Computed values

[r2SCAN+rVV10 shifted to the HSE06 gap] triclinic NaSn(C2O4)F·H2O (space group P-1, triclinic): refractive index at 589 nm (nearly perpendicular to the ac plane) = 1.60, refractive index at 589 nm (at 16° from c) = 1.72, refractive index at 589 nm (at 32° from a) = 1.87
[r2SCAN shifted to the HSE06 gap] FrRb2Au3 (space group P4/mmm): refractive index at 589 nm (across c) = 3.06, refractive index at 589 nm (along c) = 3.27
[r2SCAN+rVV10 shifted to the HSE06 gap] monoclinic HgPu2Br6 (space group C2/m, monoclinic): refractive index at 589 nm (perpendicular to the bc plane) = 2.03, refractive index at 589 nm (along c) = 2.08, refractive index at 589 nm (along b) = 2.22
[r2SCAN+rVV10 shifted to the HSE06 gap] orthorhombic CaYCuTe2Se (space group Cmcm, orthorhombic): refractive index at 589 nm (along a) = 3.39, refractive index at 589 nm (along b) = 3.46, refractive index at 589 nm (along c) = 3.26
[r2SCAN+U shifted to the HSE06 gap] orthorhombic ZnCrRhO4 (space group Imma, orthorhombic): refractive index at 589 nm (along a) = 2.31, refractive index at 589 nm (along b) = 2.37, refractive index at 589 nm (along c) = 2.32
[r2SCAN+rVV10 shifted to the HSE06 gap] C22H15ClN2 (space group P-1): refractive index at 589 nm (at 40° from c) = 1.77, refractive index at 589 nm (at 50° from a) = 2.03, refractive index at 589 nm (at 39° from b) = 2.10
[r2SCAN shifted to the HSE06 gap] orthorhombic bismuth niobate (space group Cmc21, orthorhombic): refractive index at 589 nm (along a) = 2.51, refractive index at 589 nm (along b) = 2.41, refractive index at 589 nm (along c) = 2.41
[r2SCAN+rVV10 shifted to the HSE06 gap] triclinic C10H12N2O2 (space group P-1, triclinic): refractive index at 589 nm (at 38° from b) = 1.53, refractive index at 589 nm (at 45° from c) = 1.87, refractive index at 589 nm (at 48° from c) = 2.32
[r2SCAN+rVV10 shifted to the HSE06 gap] SmSBr (space group Pmmn): refractive index at 589 nm (along a) = 2.25, refractive index at 589 nm (along b) = 2.30, refractive index at 589 nm (along c) = 2.14
[r2SCAN+rVV10 shifted to the HSE06 gap] monoclinic C5H9Br4FeN2 (space group P21, monoclinic): refractive index at 589 nm (at 30° from a) = 1.84, refractive index at 589 nm (along b) = 1.85, refractive index at 589 nm (at 30° from c) = 1.88
[r2SCAN shifted to the HSE06 gap] trigonal Cs2LiCuF6 (space group P-3m1, trigonal): refractive index at 589 nm (across c) = 1.58, refractive index at 589 nm (along c) = 1.61
[r2SCAN+rVV10 shifted to the HSE06 gap] triclinic C12H30Cl2N2NiO6 (space group P-1, triclinic): refractive index at 589 nm (at 20° from b) = 1.58, refractive index at 589 nm (at 17° from a) = 1.60, refractive index at 589 nm (at 26° from c) = 1.61
[r2SCAN+rVV10 shifted to the HSE06 gap] monoclinic Tl2USnSe4 (space group P2/m, monoclinic): refractive index at 589 nm (at 3° from c) = 3.39, refractive index at 589 nm (nearly perpendicular to the bc plane) = 3.50, refractive index at 589 nm (along b) = 3.95
[r2SCAN+rVV10 shifted to the HSE06 gap] rhombohedral Na3Tl3CaBr8 (space group R-3m, rhombohedral): refractive index at 589 nm (across c) = 1.92, refractive index at 589 nm (along c) = 2.01
[r2SCAN+U+rVV10 shifted to the HSE06 gap] VIBr3 (space group Pmn21): refractive index at 589 nm (along a) = 1.89, refractive index at 589 nm (along b) = 2.45, refractive index at 589 nm (along c) = 2.08
[r2SCAN shifted to the HSE06 gap] orthorhombic YCuS2 (space group P212121, orthorhombic): refractive index at 589 nm (along a) = 2.80, refractive index at 589 nm (along b) = 3.02, refractive index at 589 nm (along c) = 2.98
[r2SCAN shifted to the HSE06 gap] trigonal NaCuMgF6 (space group P312, trigonal): refractive index at 589 nm (across c) = 1.55, refractive index at 589 nm (along c) = 1.50
[r2SCAN+U+rVV10 shifted to the HSE06 gap] triclinic Cs2MoBrCl6 (space group P-1, triclinic): refractive index at 589 nm (at 31° from b) = 2.06, refractive index at 589 nm (at 27° from a) = 2.14, refractive index at 589 nm (at 43° from c) = 2.23
[r2SCAN shifted to the HSE06 gap] orthorhombic Li3CrH2O2 (space group Cmmm, orthorhombic): refractive index at 589 nm (along a) = 1.90, refractive index at 589 nm (along b) = 1.98, refractive index at 589 nm (along c) = 2.00
[r2SCAN+rVV10 shifted to the HSE06 gap] monoclinic RbPaI6 (space group C2/m, monoclinic): refractive index at 589 nm (at 16° from c) = 2.23, refractive index at 589 nm (along b) = 2.25, refractive index at 589 nm (at 30° from a) = 2.26
[r2SCAN shifted to the HSE06 gap] trigonal zinc titanium nitride (space group P3m1, trigonal): refractive index at 589 nm (across c) = 3.56, refractive index at 589 nm (along c) = 3.08
[r2SCAN+rVV10 shifted to the HSE06 gap] orthorhombic Ga2Sn2Se5 (space group Pna21, orthorhombic): refractive index at 589 nm (along a) = 3.40, refractive index at 589 nm (along b) = 3.69, refractive index at 589 nm (along c) = 4.19
[r2SCAN+rVV10 shifted to the HSE06 gap] Al2Te2Se (space group Imm2): refractive index at 589 nm (along a) = 2.74, refractive index at 589 nm (along b) = 2.74, refractive index at 589 nm (along c) = 2.73
[r2SCAN shifted to the HSE06 gap] rhombohedral CeCoH6 (space group R-3m, rhombohedral): refractive index at 589 nm (across c) = 2.43, refractive index at 589 nm (along c) = 2.51
[r2SCAN shifted to the HSE06 gap] tetragonal KCmS4 (space group P4/nbm, tetragonal): refractive index at 589 nm (across c) = 2.64, refractive index at 589 nm (along c) = 2.22
[r2SCAN+rVV10 shifted to the HSE06 gap] monoclinic Ba2SrCa3Te6 (space group C2/m, monoclinic): refractive index at 589 nm (along b) = 2.58, refractive index at 589 nm (at 45° from a) = 2.58, refractive index at 589 nm (at 31° from c) = 2.60
[r2SCAN shifted to the HSE06 gap] trigonal MgZnW2N4 (space group P-3m1, trigonal): refractive index at 589 nm (across c) = 3.67, refractive index at 589 nm (along c) = 2.92
[r2SCAN+rVV10 shifted to the HSE06 gap] triclinic C12H8FN2O2V (space group P-1, triclinic): refractive index at 589 nm (at 33° from a) = 1.77, refractive index at 589 nm (at 35° from c) = 2.11, refractive index at 589 nm (at 56° from c) = 2.36
[r2SCAN shifted to the HSE06 gap with spin–orbit coupling] rhombohedral Rb2KAg3Bi2 (space group R-3m, rhombohedral): refractive index at 589 nm (across c) = 4.20, refractive index at 589 nm (along c) = 4.90
[r2SCAN+U shifted to the HSE06 gap] rhombohedral K2MnU3O12 (space group R-3m, rhombohedral): refractive index at 589 nm (across c) = 2.18, refractive index at 589 nm (along c) = 2.26
[r2SCAN+U shifted to the HSE06 gap] rhombohedral Sr6BiFe(BO3)6 (space group R-3, rhombohedral): refractive index at 589 nm (across c) = 1.83, refractive index at 589 nm (along c) = 1.87
[r2SCAN+rVV10 shifted to the HSE06 gap] monoclinic Tl2CeScTe4 (space group P2/m, monoclinic): refractive index at 589 nm (along b) = 3.81, refractive index at 589 nm (at 45° from c) = 3.93, refractive index at 589 nm (at 28° from a) = 3.97